Calculated properties

Formula; System; Theory; Remark; Distance from Au to its nearest atom [Å]
an extra Au atom in amorphous Si3N4; charge -1, mean over cells' lowest sites; r²SCAN; "this method missed its lab check; a learned potential made the glass; the guest binds to a flaw of the glass in some cells"; 2.21